formula  space group  method  largest paramagnetic-state d-shell local moment at long times [μ_B]  max. d-shell μ_inst [μ_B]
Ti4Cu2O  Fd-3m  PBEsol+DMFT  0.431  1.687